Simulation summary

According to MACE-MPA-0 (machine-learned potential), Au2 Ni1 Zn1 in I-4m2 has a lowest q = 0 optical phonon frequency ν_opt (minus sign if imaginary) of 83.54 cm⁻¹. According to DFT (PBEsol), Au1 Cd1 Ni1 Sr1 in R3m has a lowest q = 0 optical phonon frequency ν_opt (minus sign if imaginary) of 70.09 cm⁻¹. According to PET-OMat-S (machine-learned potential), Ag2SnSeTe2 in Cmc21 has a lowest q = 0 optical phonon frequency ν_opt (minus sign if imaginary) of 21.78 cm⁻¹. According to PET-MAD-S 1.6 (machine-learned potential), ordered PbS0.5Se0.5 in I4_1/amd (pressurized to 2 GPa) has a lowest q = 0 optical phonon frequency ν_opt (minus sign if imaginary) of 35.82 cm⁻¹. According to r2SCAN+D3(BJ), GaCl3 in P-1 has a lowest q = 0 optical phonon frequency ν_opt (minus sign if imaginary) of 34.11 cm⁻¹. According to DFT (PBEsol), Al2 Cu1 Ga1 La1 in I4mm (-3% (001) biaxial strain) has a lowest q = 0 optical phonon frequency ν_opt (minus sign if imaginary) of 113.7 cm⁻¹. According to DFT-LDA, Rb2AgBi in Cmcm has a lowest q = 0 optical phonon frequency ν_opt (minus sign if imaginary) of 22.69 cm⁻¹. According to DFT (PBEsol), Ba4MgTe5 in R-3m has a lowest q = 0 optical phonon frequency ν_opt (minus sign if imaginary) of 33.85 cm⁻¹, an average high-frequency dielectric constant of 6.915, a lattice thermal conductivity (κxx + κyy + κzz)/3 at room temperature of 1.379 W/m-K, a κL (⊥ c, 300 K) of 1.120 W/m-K, a phonon thermal conductivity along the c-axis at room temperature of 1.896 W/m-K and an isotropic average of the lattice thermal conductivity tensor at room temperature in the absence of isotopic disorder of 1.386 W/m-K. According to r2SCAN meta-GGA, In2 N5 P1 Si2 Sr2 in P1 has a lowest q = 0 optical phonon frequency ν_opt (minus sign if imaginary) of 84.98 cm⁻¹, an average high-frequency dielectric constant of 6.010 and a directionally averaged long-wavelength refractive index of 2.451. According to r2SCAN meta-GGA, ordered Ga0.2Al0.8N in R3m (remark: doubtful: the differences between the cells may be largely numerical noise or rounding) has a lowest q = 0 optical phonon frequency ν_opt (minus sign if imaginary) of 106.4 cm⁻¹. According to DFT (PBEsol), CaZn3SeTe3 in R3m (-1.6% biaxial strain in the (0001) plane) has a lowest q = 0 optical phonon frequency ν_opt (minus sign if imaginary) of 14.98 cm⁻¹, an average high-frequency dielectric constant of 7.492 and a directionally averaged long-wavelength refractive index of 2.737. At the DFT (PBEsol) level, P1 Pb1 Ti2 Zr2 in I4mm shows a lowest q = 0 optical phonon frequency ν_opt (minus sign if imaginary) of 98.84 cm⁻¹. At the r2SCAN meta-GGA level, TaRu5 in Cmmm shows a lowest q = 0 optical phonon frequency ν_opt (minus sign if imaginary) of 100.8 cm⁻¹. At the r2SCAN+D3(BJ) level, LiAlTe2O8 in C2/m (on the lattice of LiAlSe2O8) shows a lowest q = 0 optical phonon frequency ν_opt (minus sign if imaginary) of 116.2 cm⁻¹, an average high-frequency dielectric constant of 3.617 and a directionally averaged long-wavelength refractive index of 1.902. According to MACE-MPA-0 (machine-learned potential), Au2 Ti1 in I4/mmm ((100) biaxial strain, ε∥ = +2.4%, ε⊥ = 0) has a lowest q = 0 optical phonon frequency ν_opt (minus sign if imaginary) of 96.64 cm⁻¹. At the DFT (PBEsol) level, Al1 Cu2 Ta1 in P4/mmm (lattice fixed to that of TaRh2Al) shows a lowest q = 0 optical phonon frequency ν_opt (minus sign if imaginary) of 123.4 cm⁻¹. At the SevenNet-l3i5 (machine-learned potential) level, Ga1 La1 Rh1 in C2/m (remark: doubtful: it relaxed to a cell whose proportions differ from the given one's by over 8%) shows a lowest q = 0 optical phonon frequency ν_opt (minus sign if imaginary) of 62.67 cm⁻¹. At the DFT (PBEsol) level, Zr2ZnSi2 in C2/c shows a lowest q = 0 optical phonon frequency ν_opt (minus sign if imaginary) of 117.7 cm⁻¹. According to SevenNet-0 (machine-learned potential), Ni1 P2 Y1 in I-4m2 has a lowest q = 0 optical phonon frequency ν_opt (minus sign if imaginary) of 132.4 cm⁻¹. According to PET-OMat-S (machine-learned potential), Al1 Bi1 Ga1 Sb1 in Cc (shear strain of +1.5% between the [001] and [010] directions) has a lowest q = 0 optical phonon frequency ν_opt (minus sign if imaginary) of 42.80 cm⁻¹. At the PET-OMat-S (machine-learned potential) level, Ru1 Se1 Zr1 in F-43m shows a lowest q = 0 optical phonon frequency ν_opt (minus sign if imaginary) of 174.7 cm⁻¹. At the DFT (PBEsol) level, Bi1 Mg2 O6 Y1 in R3 shows a lowest q = 0 optical phonon frequency ν_opt (minus sign if imaginary) of 162.3 cm⁻¹. According to PET-OMat-S (machine-learned potential), O3 S3 Sc4 in C2 (lattice fixed to that of Ti4S3O3) has a lowest q = 0 optical phonon frequency ν_opt (minus sign if imaginary) of -66.88 cm⁻¹. At the HISS level, L10 NiPd in P4/mmm (remark: doubtful: it relaxed to a cell whose proportions differ from the given one's by over 8%) shows a lowest q = 0 optical phonon frequency ν_opt (minus sign if imaginary) of 174.4 cm⁻¹.